With rev-vdW-DF2, we obtain for N$_2$H$_4$ adsorbed at Ru(10$\bar{1}$5) with 1.2 nm⁻² of pre-adsorbed chd (1.69 nm² cell, chd: 1,3-cyclohexadiene) a d(N_ads–Ru_surf), shortest of 2.21 Å, a d_N–H of the adsorbed species of 1.03 Å and a N–N bond distance in the adsorbate of 1.47 Å.